We ran GLLB-SC on Sc$_2$GaAlO$_6$ (space group P$\bar{6}$m2, #187) (at 8 GPa) and found that its electron effective mass m* is 0.66 mₑ.

We ran optB88-vdW on WMo$_3$Te$_8$ (space group Imm2, #44) (at 6 GPa) (remark: doubtful) and found that its electron effective mass m* is 0.47 mₑ.

When zinc silicon nitride (space group P3m1, #156) is calculated with PBEsol+D3(BJ)+SOC, the electron effective mass m* is 0.24 mₑ.

When K$_2$TaNbO$_6$ (space group P4/mmm, #123) (at 4 GPa) is calculated with DFT (PBEsol) (remark: doubtful), the electron effective mass m* is 0.39 mₑ.

When wurtzite AlN (space group P63mc) (+1% uniaxial strain along [0001]) is calculated with DFT (PBEsol), the electron effective mass m* is 0.30 mₑ.

When a sheet of SnGeSb4Te8 (-1% uniaxial strain along a shortest lattice vector) is calculated with DFT (PBE), the electron effective mass m* is 0.11 mₑ.

When gahnite (zinc aluminate) is calculated with DFT (PBEsol), the electron effective mass m* is 0.35 mₑ.

When HfZr$_3$O$_8$ (space group P$\bar{4}$m2, #115) ([110] axis strained uniaxially by +1.6%) is calculated with DFT (PBE), the electron effective mass m* is 0.87 mₑ.

When Y$_3$In$_5$N$_8$ (space group Cmm2, #35) (biaxially strained by -1.2% in the (001) plane) is calculated with DFT (PBE), the electron effective mass m* is 0.18 mₑ.

We ran r²SCAN+D3(BJ) on β-dipotassium carbonate and found that its electron effective mass m* is 0.60 mₑ.

When beta-silicon carbide ([001] axis strained uniaxially by +1.2%) is calculated with DFT (PBEsol), the electron effective mass m* is 0.29 mₑ. Experiment gives unstrained SiC (3C, F-43m) an electron mass of 0.32 m_e (conductivity).

We ran DFT (PBEsol) on SrBi2Ta2O9 (space group I4/mmm) (at 4 GPa) and found that its electron effective mass m* is 0.41 mₑ.

We ran r2SCAN meta-GGA on Al2YSc3O9 (space group P3m1) and found that its electron effective mass m* is 1.24 mₑ.

When Sc$_2$LuAlO$_6$ (space group P$\bar{6}$m2, #187) (at 6 GPa) is calculated with LAK, the electron effective mass m* is 0.61 mₑ.

When In$_3$AlN$_4$ (space group Pm, #6) (biaxially strained by -1.5% in the (100) plane) is calculated with DFT (PBEsol), the electron effective mass m* is 0.07 mₑ.

When Sc$_4$AlBN$_6$ (space group P3m1, #156) (lattice fixed to that of Ga$_4$AlBN$_6$) is calculated with DFT (PBEsol) (remark: doubtful), the electron effective mass m* is 1.54 mₑ.